HfSi2 [Cmcm], C49 structure, axes c < a < b, in tension along [100], other stresses relaxed
functional: r2SCAN meta-GGA
remark: past the first instability in r2SCAN
true stress at 25% elongation: 23.4 GPa

titanium(III) nitride (TiN) [Fm-3m], ordered alloy with Mn substituting for 1 of 8 Ti atoms, neutral Ti7MnN8 cell of symmetry Fm-3m, in tension along [100], other stresses relaxed
functional: RPBE
true stress at 1% elongation: 3.56 GPa
true stress at 2.5% elongation: 8.34 GPa
true stress at 5% elongation: 14.7 GPa
true stress at 7.5% elongation: 19.4 GPa
true stress at 10% elongation: 22.2 GPa
true stress at 12.5% elongation: 23.3 GPa

indium monoarsenide (InAs) [F-43m], pulled along [111] under a steady isostatic pressure of 8 GPa, otherwise free to deform, stress and strain zeroed after pressurization
functional: DFT (PBEsol)
true stress at 15% elongation: 14.6 GPa
true stress at 17.5% elongation: 15.9 GPa
true stress at 20% elongation: 16.6 GPa
true stress at 21.6% elongation: 16.8 GPa
true stress at 22.5% elongation: 16.8 GPa
true stress at 23.8% elongation: 16.4 GPa

Mo [Im-3m], ordered alloy with P on 1 of 16 Mo sites, neutral Mo15P cell of symmetry Pm-3m, in tension along [100], other stresses relaxed
functional: r2SCAN meta-GGA
true stress at 15% elongation: 24.1 GPa